Computed values

GaSb (F-43m), in biaxial tension in (100), equal strains in the plane, free along its normal by DFT-r2SCAN → in-plane normal stress (along [010], at the highest stress, positive in tension) 7.25 GPa, in-plane normal stress (perpendicular to [010] in the plane, at the highest stress, positive in tension) 7.25 GPa, shortest Ga-Sb distance (among the unstrained crystal's neighbours, at the highest stress) 2.81 Å, longest Ga-Sb distance (among the unstrained crystal's neighbours, at the highest stress) 2.81 Å